First-principles data

HISS + one-dimensional multiphonon theory with HSE06 coupling run on alpha-gallium nitride, point defect Pt_i, net spin 1 μB at charge +1 and 0 μB at charge 0 (remark: other routes probably dominate; depends on where the coupling is taken; such values missed their lab check badly, and real capture can be far faster) finished: direct multiphonon capture cross-section at 300 K (electron capture at charge +1) = 1.5e-23 cm²
HSE06 + one-dimensional multiphonon theory run on diamond cubic Si (Fd-3m), Ga on Si's site next to a vacancy of Si, net spin 1 μB at charge 0 and 2 μB at charge -1 (remark: the spin is unsure; from an extrapolated curve; other routes probably dominate; such values missed their lab check badly, and real capture can be far faster) finished: direct multiphonon capture cross-section at 300 K (hole capture at charge -1) = 6.2e-22 cm², direct multiphonon capture cross-section at 450 K (hole capture at charge -1) = 7e-20 cm², direct multiphonon capture coefficient at 300 K (hole capture at charge -1) = 9.6e-15 cm³/s, activation energy of the capture cross-section near 300 K (hole capture at charge -1) = 0.32 eV
HISS + one-dimensional multiphonon theory with HSE06 coupling run on IGZO (P2/m, No. 10), Va_O-Va_Zn associate, with its cations ordered, on the O site with 2 Ga + 2 Zn neighbours at a mean 1.99 Å, net spin 0 μB at charge +2 and 1 μB at charge +1, in a metastable form at charge +1 (remark: one charge is never the lowest (negative U); from an extrapolated curve; other routes probably dominate; near or past the s-wave limit, so it only shows fast capture; such values missed their lab check badly, and real capture can be far faster) finished: direct multiphonon capture cross-section at 300 K (electron capture at charge +2) = 3.1e-14 cm²
HISS + one-dimensional multiphonon theory with HSE06 coupling run on ordered Hf0.5Zr0.5O2 (Pc, No. 7), point defect Cu_Hf, net spin 4 μB at charge +1 and 3 μB at charge 0 (remark: one charge is never the lowest (negative U); the same atoms are lower as another defect; the spin is unsure; a real capture probably passes through an excited state; the host also self-traps holes; such values missed their lab check badly, and real capture can be far faster) finished: direct multiphonon capture cross-section at 300 K (hole capture at charge 0) = 2.8e-15 cm²
DD-r2SCAN + one-dimensional multiphonon theory with HSE06 coupling run on low quartz (silica), S_O-Va_O associate, net spin 1 μB at charge -1 and 0 μB at charge -2, in a metastable form at charge -2 (remark: the same atoms are lower as another defect; the repulsion is overstated; such values missed their lab check badly, and real capture can be far faster) finished: direct multiphonon capture cross-section at 300 K (electron capture at charge -1) = 8.3e-24 cm²
DD-r2SCAN + one-dimensional multiphonon theory with HSE06 coupling run on β-gallium(III) oxide, point defect Fe_Ga, on the Ga site with 6 O neighbours at a mean 2.00 Å, net spin 5 μB at charge 0 and 4 μB at charge -1 (remark: this level is far from its measurements; such values missed their lab check badly, and real capture can be far faster) finished: direct multiphonon capture cross-section at 300 K (electron capture at charge 0) = 6.3e-16 cm²
HSE06 + one-dimensional multiphonon theory run on baddeleyite-type hafnia, point defect C_O, on the O site with 4 Hf neighbours at a mean 2.20 Å, net spin 1 μB at charge +1 and 0 μB at charge 0, in a metastable form at charge +1 (remark: one charge is never the lowest (negative U); other routes probably dominate; depends on where the coupling is taken; such values missed their lab check badly, and real capture can be far faster) finished: direct multiphonon capture cross-section at 300 K (electron capture at charge +1) = 6.3e-20 cm², direct multiphonon capture cross-section at 150 K (electron capture at charge +1) = 8.1e-21 cm², direct multiphonon capture cross-section at 450 K (electron capture at charge +1) = 5.6e-19 cm², direct multiphonon capture coefficient at 300 K (electron capture at charge +1) = 5.9e-13 cm³/s, activation energy of the capture cross-section near 300 K (electron capture at charge +1) = 0.12 eV
DD-r2SCAN + one-dimensional multiphonon theory with HSE06 coupling run on diamond-cubic Ge (Fd-3m), N on Ge's site next to a vacancy of Ge, net spin 0 μB at charge -1 and 1 μB at charge -2 (remark: the spin is unsure; depends on the cell's size; other routes probably dominate; such values missed their lab check badly, and real capture can be far faster) finished: direct multiphonon capture cross-section at 300 K (electron capture at charge -1) = 3.6e-18 cm²
HISS + one-dimensional multiphonon theory with HSE06 coupling run on beta-Si3N4 (P63/m), vacancy of N next to a vacancy of Si, on the N site with 3 Si neighbours at a mean 1.73 Å, net spin 1 μB at charge -2 and 0 μB at charge -3 (remark: one charge is never the lowest (negative U); from an extrapolated curve; other routes probably dominate; such values missed their lab check badly, and real capture can be far faster) finished: direct multiphonon capture cross-section at 300 K (hole capture at charge -3) = 5.9e-21 cm²
DD-r2SCAN + one-dimensional multiphonon theory with HSE06 coupling run on 4H-silicon carbide, point defect B_i, net spin 0 μB at charge +3 and 1 μB at charge +2, in a metastable form at charge +3 (remark: other routes probably dominate; the repulsion is overstated; such values missed their lab check badly, and real capture can be far faster) finished: direct multiphonon capture cross-section at 300 K (hole capture at charge +2) = 5.5e-23 cm²
HISS + one-dimensional multiphonon theory with HSE06 coupling run on CuAu-I ordered In0.5Ga0.5As (P-4m2, No. 115), point defect As_In, net spin 0 μB at charge +2 and 1 μB at charge +1 (remark: depends on where the coupling is taken; such values missed their lab check badly, and real capture can be far faster) finished: direct multiphonon capture cross-section at 300 K (hole capture at charge +1) = 7.7e-20 cm²
HISS + one-dimensional multiphonon theory with HSE06 coupling run on alpha-aluminum oxide, point defect Br_O, net spin 1 μB at charge +4 and 2 μB at charge +3, in a metastable form at charge +3 (remark: it has rearranged away from the named sites; one charge is never the lowest (negative U); the spin is unsure; an unsure charge correction; the repulsion is overstated; such values missed their lab check badly, and real capture can be far faster) finished: direct multiphonon capture cross-section at 300 K (hole capture at charge +3) = 1.5e-23 cm²
HISS + one-dimensional multiphonon theory with HSE06 coupling run on 2H-aluminum nitride, point defect C_i, net spin 1 μB at charge +1 and 2 μB at charge 0 (remark: the spin is unsure; other routes probably dominate; such values missed their lab check badly, and real capture can be far faster) finished: direct multiphonon capture cross-section at 300 K (electron capture at charge +1) = 7.1e-24 cm²
r2SCAN + one-dimensional multiphonon theory with HSE06 coupling run on bixbyite indium(III) oxide, point defect Ni_In, on the In site with 6 O neighbours at a mean 2.18 Å, net spin 1 μB at charge 0 and 2 μB at charge -1 (remark: the host also self-traps holes; from an extrapolated curve; near or past the s-wave limit, so it only shows fast capture; such values missed their lab check badly, and real capture can be far faster) finished: direct multiphonon capture cross-section at 300 K (hole capture at charge -1) = 1.6e-14 cm²
r2SCAN + one-dimensional multiphonon theory with HSE06 coupling run on wurtzite ZnO (P63mc), vacancy of O, net spin 1 μB at charge +1 and 0 μB at charge 0 (remark: one charge is never the lowest (negative U); from an extrapolated curve; other routes probably dominate; such values missed their lab check badly, and real capture can be far faster) finished: direct multiphonon capture cross-section at 300 K (hole capture at charge 0) = 1.4e-19 cm²